Computed values

| Crystal | Space group | Case | Method | Result |
|---|---|---|---|---|
| Pd13Te3 | Fd-3m | substitutional Se impurity at the Te site (site 1 of 2), substituted fraction x = 1/6 | r2SCAN | lattice constant a 12.75 Å; mean distance from the doped site to its 8 nearest neighbours 2.607 Å; change in volume per atom -0.777 % |
| Cs2LiCoC6N6 | Fm-3m | neutral N vacancy, 32-atom cell, from the pure elements | PBEsol | formation energy 4.94 eV |
| HgPoSe2 | C2/m | isolated sheet, thickness of 4 layers | HSE06+D3 | electron effective mass 0.26 m_e |
| (11-20)-oriented AlIn3O6 surface | P-6m2 | 6.8 Å thick film | r2SCAN | ionization potential 6.20 eV |